{"compound": "wurtzite GaN", "space_group": "P63mc", "system": "Tc on Ga's site, charge +2, spin 1, about C3v symmetry, nucleus: N with 1 Tc at 1.90 Å and 3 Ga at 2.02 to 2.04 Å, 1.9 Å from the atom with the most spin, mean of 3 alike", "method": "PBEsol on HSE06 geometries", "¹⁴N isotropic hyperfine coupling constant [MHz]": -1.00, "axial part b of the ¹⁴N hyperfine interaction (A∥ = a_iso + 2b) [MHz]": -1.21, "¹⁴N quadrupole coupling constant e²qQ/h [MHz]": 0.31, "integrated spin magnetization in the atom's Voronoi volume [electrons]": 0.089}
{"compound": "AlN", "system": "osmium replacing aluminum (Os_Al), charge +3, spin 1, about C3v symmetry, nucleus: N with 1 Os at 1.86 Å and 3 Al at 2.00 to 2.03 Å, 1.86 Å from the atom with the most spin, mean of 3 alike", "method": "HSE06 hybrid DFT", "¹⁴N isotropic hyperfine coupling constant [MHz]": 0.39, "axial part b of the ¹⁴N hyperfine interaction (A∥ = a_iso + 2b) [MHz]": -2.41, "¹⁴N quadrupole coupling constant e²qQ/h [MHz]": 1.75, "η_Q": 0.32, "integrated spin magnetization in the atom's Voronoi volume [electrons]": 0.140, "PAW-sphere s spin population of the atom [electrons]": 0.002}
{"compound": "cubic BN", "space_group": "F-43m", "system": "vanadium replacing boron, charge -1, spin 3/2, about C3v symmetry, nucleus: N with 4 B at 1.56 to 1.59 Å, 3.01 Å from the atom with the most spin, mean of 3 alike", "method": "PBEsol on HSE06 geometries", "¹⁴N isotropic hyperfine coupling constant [MHz]": 3.71, "axial part b of the ¹⁴N hyperfine interaction (A∥ = a_iso + 2b) [MHz]": 0.17, "¹⁴N quadrupole coupling constant e²qQ/h [MHz]": 0.24, "integrated spin magnetization in the atom's Voronoi volume [electrons]": 0.006}